{"formula": "Zr₂Ta₂CoIrSi₄", "sg": "C222, No. 21", "xc": "r2SCAN", "remark": "doubtful: the cell and its end members may not have kept one structure", "E_mix (ref. ZrTaCoSi₂ and ZrTaIrSi₂, both I4̄m2) [meV atom⁻¹]": 6.549}